Zr6Sb2N in C2/m by r²SCAN -> N_4d(E$_{F}$) of Zr in states/(eV·Zr atom) 0.71, N_5s(E$_{F}$) of Sb in states/(eV·Sb atom) 0.009, N_5p(E$_{F}$) of Sb in states/(eV·Sb atom) 0.060, N_2p(E$_{F}$) of N in states/(eV·N atom) 0.063